1. alpha-cristobalite SiO2(101) with mixed OSiMe3/OH termination (2.4 and 2.4 groups/nm², respectively), band of the Si-O stretch of OH bonded to Si (mixed with the motion of the slab's own bonds; one mode per cell) at the reacting site before the step O-H* + SiMe3(NMe2) → O-SiMe3* + HNMe2, cell area 1.6 nm²: r2SCAN+rVV10 (remark: one of several forms of this termination) avg. bond length (stretching bonds) 1.623 angstrom, Cartesian force constant of the bonded pair projected onto the bond axis 27.7 eV/Å², share of the assigned vibration in the band 78 %
2. isolated Mn adatom on strained Ru(0001) (in-plane εxx = εyy = −1.5%): r2SCAN+rVV10 (remark: this method missed its lab check on metal adatoms) adsorption energy relative to the free atom (negative = bound) -3.597 eV
3. amorphous In-Ga-Zn oxide (In:Ga:Zn = 10:1:1), O atom (bonded to 3 In and 1 Ga at 1.90 to 2.41 Å), defect-free, quenched sample 6: LAK on r2SCAN geometries (remark: such values missed their lab check; a learned potential made the glass; the sign means little, as η is near 1) ¹⁷O quadrupolar coupling constant C_Q -2.25 MHz
4. LiF in Fm-3m, cubic, cleavage on the (210) plane, separated between two adjacent mixed Li–F layers, originally 0.89 Å apart: r2SCAN meta-GGA tensile stress across the cleavage plane when rigidly opened by 1.05 Å 8.51 GPa, tensile stress across the cleavage plane when rigidly opened by 1.4 Å 5.65 GPa, tensile stress across the cleavage plane when rigidly opened by 1.9 Å 2.83 GPa, tensile stress across the cleavage plane when rigidly opened by 2.6 Å 1.34 GPa, tensile stress across the cleavage plane when rigidly opened by 3.6 Å 0.33 GPa